| Formula | Space group | Case | Functional | Result |
|---|---|---|---|---|
| Sc3LiIn3Si2 | P-62m | - | hybrid DFT (HSE06) | near-Fermi-level density of states (DOS, window half-width ≈ 0.2 eV) 0.353 states/eV per atom |
| SnGe3C2 | P3m1 | at 5 GPa | DFT-LDA | near-Fermi-level density of states (DOS, window half-width ≈ 0.2 eV) 0.181 states/eV per atom |
| Co2TiGe | Fm-3m, cubic | - | vdW-DF-cx | near-Fermi-level density of states (DOS, window half-width ≈ 0.2 eV) 0.688 states/eV per atom; avg. Fermi velocity vF 1.991 10⁵ m/s; spin polarisation of the electronic states near the Fermi level -11.31 %; maximum local spin moment 0.851 μB |
| PtCd2BaSi | I4mm, tetragonal | - | DFT (r2SCAN) | near-Fermi-level density of states (DOS, window half-width ≈ 0.2 eV) 0.393 states/eV per atom; direction-averaged Drude plasma frequency 4.214 eV; unscreened plasma energy in the basal plane 3.466 eV; intraband plasma frequency ωp (E ∥ c) 5.408 eV; direction-averaged ρλ 20.87 10⁻¹⁶ Ω m²; ab-plane ρ × λ 26.94 10⁻¹⁶ Ω m² |
| TiHf3N4 | Pmmm, orthorhombic | - | AM05 | near-Fermi-level density of states (DOS, window half-width ≈ 0.2 eV) 0.337 states/eV per atom |
| Ni3Nb2Mg | P4/mmm, tetragonal | - | mBEEF | near-Fermi-level density of states (DOS, window half-width ≈ 0.2 eV) 0.673 states/eV per atom |
| PdLa3Ba | I4mm, tetragonal | - | DFT (r2SCAN) | near-Fermi-level density of states (DOS, window half-width ≈ 0.2 eV) 1.844 states/eV per atom; direction-averaged Drude plasma frequency 2.525 eV; unscreened plasma energy in the basal plane 2.610 eV; intraband plasma frequency ωp (E ∥ c) 2.345 eV; direction-averaged ρλ 19.67 10⁻¹⁶ Ω m²; ab-plane ρ × λ 18.50 10⁻¹⁶ Ω m² |
| SrCaZnGa | Amm2 | - | SCAN | near-Fermi-level density of states (DOS, window half-width ≈ 0.2 eV) 0.746 states/eV per atom; avg. Fermi velocity vF 3.972 10⁵ m/s |